Compound  Case  Theory  Remark  Result
clean (0001) facet of α-Al₂O₃  etch step CF4(g) → CF2 (on 1 O) + 2 F (each on 1 Al) (CF4 breaking its C-F bond), surface area of 1.37 nm² per cell  r2SCAN+rVV10  not checked against measurements  adsorption energy before reaction (negative if bound) -0.45 eV; reaction energy (from the separated reactants to the product) -2.52 eV
Si₃Ge in the P-4m2 structure with 12.5% Al occupancy of the Ge sublattice (1.5×10²¹ cm⁻³)  ordered alloy, neutral dopants in a periodic supercell, undoped r2SCAN lattice parameters, without SOC  TASK on r2SCAN geometries  not checked against measurements  Fermi level below the valence band edge 0.439 eV; Fermi level below the conduction band edge 1.142 eV
zincblende GaN with 41.7% Sc cation substitution  cell and ions relaxed to zero stress, single Ga₂₈Sc₂₀N₄₈ SQS cell  DFT (PBEsol)  not checked against measurements  energy relative to the wurtzite phase 30.4 meV per formula unit
solid-phase ZnCl₂  framework structure, space group P21/c, 12 formula units per primitive cell  r2SCAN+rVV10//rev-vdW-DF2  the same calculation in rev-vdW-DF2 missed its lab check on differences between like compounds; melting and decomposition are ignored  log10 of the vapor pressure in Pa (25 °C) -13.1; log10 of the vapor pressure in Pa (250 °C) -1.7; log10 of the vapor pressure in Pa (300 °C) -0.4; log10 of the vapor pressure in Pa (350 °C) 0.7; sublimation temperature at a vapor pressure of 1 Torr 704 K